I<sub>5</sub>Li<sub>2</sub>Rb<sub>3</sub> (space group Immm, orthorhombic); PBEsol; bulk modulus: 14 GPa
CdS<sub>5</sub>SeZn<sub>5</sub> (space group Cm, monoclinic), point defect Se<sub>S</sub><sup>0</sup> (site 3 of 5), 36-atom host supercell; WC; computed widest gap near the Fermi level: 1.548 eV; computed gap between filled and empty levels: 1.548 eV